DFT results

| Compound | Space group | System | Method | Remark | Result | expt. |
|---|---|---|---|---|---|---|
| SrPd4Ag | F-43m | - | AM05 | - | near-Fermi-level density of states (DOS, window half-width ≈ 0.4 eV) 0.603 states/eV per atom | - |
| Ni3Ag3Sn2 | R-3m | (11-20) surface, 4.3 Å film | DFT-PBEsol | - | near-Fermi-level density of states (DOS, window half-width ≈ 0.2 eV) 0.736 states/eV per atom | - |
| Ag8As (silver arsenide) | I4/mmm, tetragonal | Zn-for-Ag substitution (next to 11 Ag and 1 As), 1 of 24 replaced | hybrid DFT (HSE06) | - | near-Fermi-level density of states (DOS, window half-width ≈ 0.4 eV) 0.264 states/eV per atom | - |
| corundum-type vanadium trioxide | - | - | rev-vdW-DF2 | - | near-Fermi-level density of states (DOS, window half-width ≈ 0.4 eV) 0.794 states/eV per atom; spin polarisation near the Fermi level 48.31 %; largest local spin magnetic moment μ_spin 1.122 μB | ordered moment = 1.2 μB (for V) |
| intermetallic InGa4Al | C2/m, monoclinic | - | PET-OMat-S (machine-learned potential) | - | minimum optical phonon frequency ω_min at the Γ point (imaginary modes negative) 51.36 cm^-1 | - |
| Hf6ZrNbN8 (hafnium zirconium niobium nitride) | Cm, monoclinic | neutral missing N atom (site 7 of 8), 48-atom supercell, elemental reference states | hybrid DFT (HSE06) | doubtful: it includes the strain energy of another functional's geometry | formation enthalpy 3.11 eV | - |
| Ca2AgCu4Ga3 | C222 | - | r2SCAN+SOC | - | near-Fermi-level density of states (DOS, window half-width ≈ 0.4 eV) 0.414 states/eV per atom | - |
| intermetallic Li2Ni13Au5 | C2/m, monoclinic | intermediate defect pair | DFT-PBEsol | - | near-Fermi-level density of states (DOS, window half-width ≈ 0.4 eV) 1.360 states/eV per atom; spin polarisation near the Fermi level -47.15 %; total magnetic moment per cell 6.07 μB; largest local spin magnetic moment μ_spin 0.488 μB; energy of the pair relative to the two isolated defects 0.136 eV | - |